the reaction Ru(hfac)(CO)* → Ru(CO)* + hfac* on Ru(0001), hfac: hexafluoroacetylacetonate
functional: RPBE//rev-vdW-DF2
remark: the saddle has no imaginary mode on a rigid slab
activation energy from the adsorbed reactant: 0.66 eV

SiH₂Cl₂* dissociation to SiHCl₂* + H* over Si-terminated HfSi(210) (lattice constants b < c < a)
functional: r²SCAN+rVV10//rev-vdW-DF2
remark: the same calculation in rev-vdW-DF2 missed its lab check; it probably has a faster way to split
activation energy from the adsorbed reactant: 0.21 eV
transition-state level on the energy profile, with the gas-phase reactant as zero: -1.55 eV

reaction Al(N(CH3)2)2(Cp)* → Al(N(CH3)2)2* + (Cp)* on Al-terminated Al3Ti(110)
functional: optB88-vdW//rev-vdW-DF2
remark: the same calculation in rev-vdW-DF2 missed its lab check; the barrier may be too low, as DFT didn't follow the whole path
activation energy from the adsorbed reactant: 0.48 eV
transition-state level on the energy profile, with the gas-phase reactant as zero: -2.25 eV

elementary step SiHCH₂CHCH₂* → CH₂CHCH₂* + SiH* on NiSi(111) with mixed Ni/Si termination
functional: optB88-vdW//rev-vdW-DF2
remark: the same calculation in rev-vdW-DF2 missed its lab check; the surface itself rearranges
activation energy from the adsorbed reactant: 0.88 eV

elementary step AlH₂(CH₂CHCH₂)* → AlH₂* + CH₂CHCH₂* on IrAl(110) with mixed Al/Ir termination
functional: RPBE//rev-vdW-DF2
remark: a bond is so stretched that an adsorbate may be little more than its pieces; the barrier may be far too high, as the path may not begin at the reactant's lowest pose; an earlier saddle may be higher
activation energy from the adsorbed reactant: 1.78 eV

the reaction CH2C(O)CC(CH)O* → CH2C(O)CCO* + CH* on Ir(211)
functional: optB88-vdW//rev-vdW-DF2
remark: the same calculation in rev-vdW-DF2 missed its lab check
activation energy from the adsorbed reactant: 1.35 eV

surface reaction (CH₃)₃CNH_ads → (CH₃)₃CN_ads + H_ads on single-crystal Mo(110)
functional: optB88-vdW//rev-vdW-DF2
remark: the same calculation in rev-vdW-DF2 missed its lab check
activation energy from the adsorbed reactant: 0.36 eV

reaction Co(CH3CH(CH3)NC(CH2)NCH(CH3)CH3)(iPr-amd)* → Co(iPr-amd)* + CH3CH(CH3)NC(CH2)NCH(CH3)CH3* on Si-terminated CoSi2(111), iPr-amd: N,N'-diisopropylacetamidinate
functional: r²SCAN+rVV10//rev-vdW-DF2
remark: the same calculation in rev-vdW-DF2 missed its lab check
activation energy from the adsorbed reactant: 0.66 eV